- Bi2 Ru1 Zr6 (space group P-62m, no. 189): r2SCAN meta-GGA interband part of Im ε(ω) at a photon energy of 0.5 eV 63, interband part of Im ε(ω) at a photon energy of 0.75 eV 41, interband part of Im ε(ω) at a photon energy of 1 eV 32, interband part of Im ε(ω) at a photon energy of 1.25 eV 30, interband part of Im ε(ω) at a photon energy of 1.5 eV 25, interband part of Im ε(ω) at a photon energy of 2 eV 21
- Mg1 Pt3 Sr2 Zn4 (space group P-4m2, no. 115): r2SCAN meta-GGA interband part of Im ε(ω) at a photon energy of 3 eV 8.8, interband part of Im ε(ω) at a photon energy of 5 eV 3.7
- Ru1 Si1 Sr1 (space group P4/nmm, no. 129): r2SCAN meta-GGA interband part of Im ε(ω) at a photon energy of 0.5 eV 36, interband part of Im ε(ω) at a photon energy of 0.75 eV 35, interband part of Im ε(ω) at a photon energy of 1 eV 35, interband part of Im ε(ω) at a photon energy of 1.25 eV 19, interband part of Im ε(ω) at a photon energy of 1.5 eV 9.0, interband part of Im ε(ω) at a photon energy of 2 eV 7.3
- Al3 Co1 Mg1 (space group Pnma, no. 62): r2SCAN meta-GGA interband part of Im ε(ω) at a photon energy of 0.5 eV 75, interband part of Im ε(ω) at a photon energy of 0.75 eV 56, interband part of Im ε(ω) at a photon energy of 1 eV 53, interband part of Im ε(ω) at a photon energy of 1.25 eV 35, interband part of Im ε(ω) at a photon energy of 1.5 eV 26, interband part of Im ε(ω) at a photon energy of 2 eV 23
- Ca2 Si2 Sr1 Zn2 (space group R-3m, no. 166): r2SCAN+rVV10 interband part of Im ε(ω) at a photon energy of 3 eV 8.7, interband part of Im ε(ω) at a photon energy of 5 eV 6.3
- Y3Ru3Ga (space group Cmcm): r2SCAN meta-GGA interband part of Im ε(ω) at a photon energy of 3 eV 16, interband part of Im ε(ω) at a photon energy of 5 eV 7.0
- Hf1 P4 Sc3 (space group Cmmm, no. 65): r2SCAN meta-GGA interband part of Im ε(ω) at a photon energy of 3 eV 12, interband part of Im ε(ω) at a photon energy of 5 eV 9.4
- Pd6 Pt1 Sc1 (space group P4/mmm, no. 123): r2SCAN meta-GGA interband part of Im ε(ω) at a photon energy of 0.5 eV 91, interband part of Im ε(ω) at a photon energy of 0.75 eV 59, interband part of Im ε(ω) at a photon energy of 1 eV 40, interband part of Im ε(ω) at a photon energy of 1.25 eV 31, interband part of Im ε(ω) at a photon energy of 1.5 eV 26, interband part of Im ε(ω) at a photon energy of 2 eV 21